Simulation summary

A surface Hf atom (bonded to 5 O, and to Cl of the adsorbate; 0.9 Å below the adsorbate-free surface's top heavy atom; one of 2 alike) beside intact adsorbed AlCl3 on pristine monoclinic HfO2(001) (surface coverage 0.95 nm⁻²) was studied in PBEsol ΔSCF on r2SCAN+rVV10 geometries (remark: its lab check passed, but had no case like this; the surface is metastable, as it has a lower form; at best metastable, as a reacted form is lower; less sure for a transition metal in a compound), where its Hf 4f7/2 core-level shift with respect to the substrate line equals 0.15 eV.